First-principles data

| crystal | symmetry | system | theory | remark | result |
|---|---|---|---|---|---|
| ordered NbAs$_{0.5}$P$_{0.5}$ | Imm2, no. 44 | (001)-plane biaxial strain: -1% | AM05 | - | E$_{strain}$ 3.853 meV per atom; half-trace of the in-plane stress tensor (compression negative) -3.627 GPa |
| LaYAl$_2$O$_6$ | R32, no. 155 | +2.4% axial strain along [0001] at fixed cross-section | MACE-MPA-0 (machine-learned potential) | - | E$_{strain}$ 6.778 meV per atom; uniaxial stress (tension positive) 8.159 GPa |
| ordered GaSe$_{0.5}$S$_{0.5}$ | P6$_3$mc, no. 186 | ε_[1$\bar{1}$00] = -1%, uniaxial | SevenNet-l3i5+D3(BJ) (machine-learned potential) | - | E$_{strain}$ 0.525 meV per atom; uniaxial stress (tension positive) -0.735 GPa |
| CoNi$_3$Si$_8$ | Pmmm, no. 47 | (001)-plane biaxial strain: -1% | GFN1-xTB (tight binding) | - | E$_{strain}$ 1.108 meV per atom; half-trace of the in-plane stress tensor (compression negative) -1.355 GPa |
| InNaO | P4/mmm, no. 123 | (001)-plane biaxial strain: +1% | PET-OMAD-S (machine-learned potential) | - | E$_{strain}$ 0.966 meV per atom; half-trace of the in-plane stress tensor (compression negative) 0.913 GPa |
| YAgTe$_2$ | P$\bar{4}$2$_1$m, no. 113 | ε_[110] = +1%, uniaxial | DFT-PBEsol | - | E$_{strain}$ 0.512 meV per atom; uniaxial stress (tension positive) 0.599 GPa |
| SbFeO$_3$ | R3m, no. 160 | +1.5% axial strain along [0001] at fixed cross-section | SevenNet-l3i5 (machine-learned potential) | - | E$_{strain}$ 0.974 meV per atom; uniaxial stress (tension positive) 1.506 GPa |
| SnSi$_2$CGe$_2$ | Imm2, no. 44 | (001)-plane biaxial strain: +2% | MACE-MPA-0 (machine-learned potential) | doubtful: it relaxed to a cell whose proportions differ from the given one's by over 8% | E$_{strain}$ 3.631 meV per atom; half-trace of the in-plane stress tensor (compression negative) 1.479 GPa |
| 2H-SnS$_2$ | P$\bar{3}$m1, no. 164 | ε$_{biax}$ = -2.4% in the (0001) plane, all other strains zero | DFT (LDA) | - | E$_{strain}$ 14.13 meV per atom; half-trace of the in-plane stress tensor (compression negative) -4.589 GPa |
| MnFeCoNi | Pmm2, no. 25 | (001)-plane biaxial strain: -1.6% | DFT-PBEsol | doubtful | E$_{strain}$ 9.542 meV per atom |
| SnSb | Pmna, no. 53 | (001)-plane biaxial strain: -3% | SevenNet-l3i5 (machine-learned potential) | - | E$_{strain}$ 13.38 meV per atom; half-trace of the in-plane stress tensor (compression negative) -2.611 GPa |
| Ga$_3$AlP$_3$As | Cm, no. 8 | (001)-plane biaxial strain: +2% | PET-OMat-S+D3(BJ) (machine-learned potential) | - | E$_{strain}$ 7.430 meV per atom; half-trace of the in-plane stress tensor (compression negative) 2.794 GPa |